{"formula": "hydroxylated α-cristobalite SiO₂(101) (4.9 OH/nm², single silanols)", "case": "etch step (*O)2SnF2 + HF(g) → (*O)SnF3···*OH (HF adding across the Sn-O back bond; once the site has reacted with 1 HF; Sn in place of the reacting Si atom; the site also has a dative bond to *OH), 1.63 nm² surface cell", "xc": "HSE06-D3(BJ)//r²SCAN+rVV10", "remark": "not checked against measurements", "adsorption energy E_ads before reaction (negative = exothermic) [eV]": -0.52, "energy of the product state with respect to the non-interacting reactants [eV]": -0.61, "reaction energy from separated reactants to product at the most favorable site found [eV]": -0.71}
{"formula": "otherwise H-saturated Si(001)(2×1) containing rebonded SB steps", "case": "reaction H2Se(g) → SeH* + H* (dissociative adsorption) at two neighbouring rebonded atoms at a step's foot (bare Si and bare Si), 4.73 nm² surface cell", "xc": "rev-vdW-DF2//r²SCAN+rVV10", "remark": "not checked against measurements", "E_ads before reaction (negative = bound) [eV]": -0.32, "overall reaction energy, from the separated reactants to the product [eV]": -2.93}
{"formula": "(0001) surface of fluorinated α-Al₂O₃, 10.2 F atoms/nm²", "case": "ligand transfer F* + SiCl2(CH3)2 → Cl* + SiFCl(CH3)2, which hands Cl to a top Al atom (originally bonded to 2 O and 2 F), 1.37 nm² surface cell", "xc": "r²SCAN+rVV10", "remark": "not checked against measurements; the starting site has a lower form", "E_ads before reaction (negative = bound) [eV]": -0.68, "reaction energy at infinite separation of both reactants and products [eV]": -0.27, "reaction energy before product desorption, relative to the separated reactants [eV]": -0.74, "product desorption energy [eV]": 0.47}
{"formula": "Si₀.₅Ge₀.₅(100)-(2×1), with one Cl on each dimer atom", "case": "etch step Cl2(g) → 2 Cl (together on the site's own Si), with the surface's Ge-Si (the named bond) and Si-Cl parted (the first reaction of Cl2 near the Si-Ge back bond of (*Ge)(*Si)SiCl2; once the site has reacted with 1 Cl2), 1.22 nm² surface cell", "xc": "HSE06-D3(BJ)//r²SCAN+rVV10", "remark": "not checked against measurements; includes the strain of a crowded layer; one random arrangement of the alloy", "E_ads before reaction (negative = bound) [eV]": -0.22, "reaction energy ΔEr from the isolated reactants to the product [eV]": -2.16}
{"formula": "2×1-reconstructed clean Ge(001)", "case": "reaction Ge2H6(g) → GeH3* + GeH3* (dissociative adsorption; the two halves go to facing atoms of two dimer rows) at whichever two nearby dimer atoms give the lowest path (bare Ge and bare Ge), 2.56 nm² surface cell", "xc": "RPBE//r²SCAN+rVV10", "remark": "not checked against measurements", "E_ads before reaction (negative = bound) [eV]": 0.21, "overall reaction energy, from the separated reactants to the product [eV]": -0.60, "reaction energy at the most stable site found, from separated reactants to product [eV]": -1.05}
{"formula": "hydroxylated monoclinic HfO2(-111), with 2.3 terminal OH and 2.3 bridging OH per nm²", "case": "reaction O-H* + HfCp(NMe2)3 → O-Hf(NMe2)3* + CpH (first ligand exchange), 1.31 nm² cell", "xc": "r²SCAN+rVV10", "remark": "not checked against measurements", "E_ads before reaction (negative = bound) [eV]": -1.25, "E_rxn (separated products vs. separated reactants) [eV]": -2.63, "reaction energy ΔE, separated reactants → adsorbed products (before desorption) [eV]": -3.15, "desorption energy of the gaseous product [eV]": 0.52}
{"formula": "β-Si₃N₄(0001) surface with 6.0 NH₂ groups and 6.0 NH groups per nm²", "case": "etch step (*N)2(*NH)SiF + H2S(g) → (*N)2SiF(SH)···*NH2 (H2S adding across the Si-N back bond (to *NH)), 1.50 nm² surface cell", "xc": "HSE06-D3(BJ)//r²SCAN+rVV10", "remark": "not checked against measurements", "adsorption energy E_ads before reaction (negative = exothermic) [eV]": -0.33, "energy of the product state with respect to the non-interacting reactants [eV]": 0.95}
{"formula": "2×1-reconstructed clean Si(001)", "case": "reaction Si2H6(g) → Si2H5* + H* (dissociative adsorption; Si2H5 goes to the Si atom and H to the As atom) at the two atoms of one dimer (bare Si and bare As), 2.36 nm² surface cell", "xc": "r²SCAN+rVV10", "remark": "not checked against measurements", "E_ads before reaction (negative = bound) [eV]": -0.65}
{"formula": "H-precovered 4H-SiC(0001) surface with bilayer steps, bare only where the reaction needs open sites", "case": "reaction SiCl3CH3(g) → SiCl2CH3* + Cl* (dissociative adsorption; SiCl2CH3 goes to the C atom and Cl to the Si atom) at an atom of a step's edge and a top atom bonded to it (bare C and bare Si), 2.62 nm² surface cell", "xc": "RPBE//r²SCAN+rVV10", "remark": "not checked against measurements", "E_ads before reaction (negative = bound) [eV]": 0.15, "overall reaction energy, from the separated reactants to the product [eV]": -0.48}